Simulation summary

Compound & Space group & Theory & Harmonic average of the effective mass of holes over crystal directions [m_0] \\
\hline
CaMg$_{2}$Se$_{3}$ & #164 & r²SCAN & 0.438 \\